DFT results

KCu₇S₄ [P1, No. 1] was studied in r²SCAN, where its first-neighbor distance r(Cu–S) equals 2.23 Å and its first-neighbor distance r(K–S) equals 3.19 Å.